When Pb2CdS2Se in P-3m1, #164 is calculated with PBEsol, the formation energy is -0.52 eV per atom. When BaY3Al8 in P3m1, #156 is calculated with PBEsol, the formation energy is -0.41 eV per atom. We ran MACE-MPA-0 (machine-learned potential) on barium aluminum tantalate in Fm-3m, #225 and found that its formation energy is -3.14 eV per atom. We ran PBEsol on Mo2BP in P6_3/mmc, #194 and found that its formation energy is -0.47 eV per atom. In the lab, Pb3O4 (red lead, P42/mbc) shows a formation enthalpy of -171.7 kcal/mol (298 K). We ran r²SCAN+rVV10 on red lead in P2_1/c, #14 and found that its formation energy is -1.16 eV per atom. We ran RPA@r²SCAN on ordered Ta0.5Nb0.5Cr2C2N in Imm2, #44 and found that its formation energy is -0.31 eV per atom. We ran MS-B86bl on ordered In0.2Al0.8P in Cm, #8 and found that its formation energy is -0.59 eV per atom. When LaAlBr6 in Fm-3m, #225 is calculated with LAK, the formation energy is -1.72 eV per atom. When Fr2PI5 in I4mm, #107 is calculated with r2SCAN, the formation energy is -1.06 eV per atom. We ran r²SCAN+rVV10 on high-temperature tetragonal niobium oxyphosphate and found that its formation energy is -2.73 eV per atom. When Tl3TeBr in C2/m, #12 is calculated with OFR2 (remark: doubtful: it includes the strain energy of another functional's geometry), the formation energy is -0.53 eV per atom. When CaCd3O4 in Pm-3m, #221 is calculated with HSE06 (remark: doubtful: it includes the strain energy of another functional's geometry), the formation energy is -1.55 eV per atom. We ran PET-OMAD-S (machine-learned potential) on SrMgRh2N2 in P4/mmm, #123 and found that its formation energy is -0.30 eV per atom. We ran SevenNet-0 (machine-learned potential) on LaIrCo2 in C2/m, #12 and found that its formation energy is -0.17 eV per atom. We ran optPBE-vdW on ScGe2SbSe2S3 in Cm, #8 and found that its formation energy is -0.74 eV per atom. We ran HSE06 on PtTe in R3m, #160 and found that its formation energy is -0.39 eV per atom.